First-principles data

Q: What does DFT-PBEsol give for Nb₂TiMo₄ in R3m?
A: The intrinsic resistivity at 300 K is 11.4 micro-ohm cm.

Q: What does DFT-PBEsol give for Ca₂La₂CuAgP₄ in Cm?
A: The polycrystalline shear modulus in the Voigt-Reuss-Hill approximation is 27.01 GPa, the E_VRH is 70.73 GPa, the Poisson's ratio ν_H in the Hill approximation is 0.309, the v_L (polycrystal) is 4.609 km s⁻¹ and the isotropic aggregate V_S is 2.422 km s⁻¹.